{"formula": "Cu", "sg": "Fm3̄m", "case": "substitutional Ag (Ag(Cu)), 1/27 substitution", "xc": "DFT-PBE", "ΔE_sub [eV]": 0.45}
{"formula": "Al₂GaSb₃", "sg": "P3m1", "case": "neutral Al vacancy defect (v(Al)) (site 2 of 2), 24 atoms per supercell, pure elements as reference", "xc": "LAK", "remark": "doubtful: it includes the strain energy of another functional's geometry", "formation energy E_f [eV]": 2.43}
{"formula": "Sn2GeSi", "sg": "P3m1", "xc": "DFT-PBEsol", "density of states within about 0.4 eV of the Fermi energy [states/eV per atom]": 0.153}
{"formula": "AsIn₃PSb", "case": "(100) surface slab, thickness ≈ 9 Å, indexed as {100} in the underlying tetragonal cell", "xc": "DFT-PBEsol", "valence band maximum below the vacuum level [eV]": 4.72}
{"formula": "Ge2BiSbTe5", "sg": "P1", "case": "neutral Sb vacancy (site 2 of 2), 36-atom cell, from the pure elements", "xc": "r2SCAN+SOC", "remark": "doubtful: it includes the strain energy of another functional's geometry", "formation energy E_f [eV]": 0.57}
{"formula": "GeSSc₂SeTe₂", "sg": "Imm2", "xc": "PET-OMAD-S (machine-learned potential)", "highest Γ-point phonon frequency of the simulation cell [1/cm]": 260.3}
{"formula": "MgMn3Te4", "sg": "P-4m2", "case": "neutral Mg vacancy, 32-atom cell, from the pure elements", "xc": "PET-OMat-S (machine-learned potential)", "formation energy E_f [eV]": 2.39}
{"formula": "anti-NiAs-type NNb", "case": "P on the N site (P(N)), doped with 12.5% phosphorus", "xc": "DFT-PBE", "lattice parameter along the a axis [Å]": 3.048, "c-axis length [Å]": 5.669, "average of the 6 shortest interatomic distances from the doping site [Å]": 2.356, "relative change in volume per atom [%]": 6.435}